{"formula": "orthorhombic MgZnCd2O4", "sg": "Cmc2_1, no. 36", "case": "-2.4% (010) biaxial strain", "xc": "CHGNet 0.3.0 (machine-learned potential)", "E_strain [meV atom⁻¹]": 5.413, "half-trace of the in-plane stress tensor (compression negative) [GPa]": -2.347}
{"formula": "Pd3NiGe2Si2", "sg": "Pm", "case": "-0.75% uniaxial strain along [100]", "xc": "PBE", "average volume per atom [A^3/atom]": 15.1}
{"formula": "rhombohedral MoAsBr", "sg": "R3m, no. 160", "xc": "PBE+D3(BJ)", "reciprocal of the direction-averaged inverse hole effective mass [m0]": 1.153, "G_VRH [GPa]": 38.59, "VRH Young's modulus [GPa]": 94.41, "C11 [GPa]": 161.5, "C12 [GPa]": 36.30}
{"formula": "cubic CdZnIn4O8", "sg": "F-43m, no. 216", "xc": "optB88-vdW", "average volume per atom [A^3/atom]": 14.0}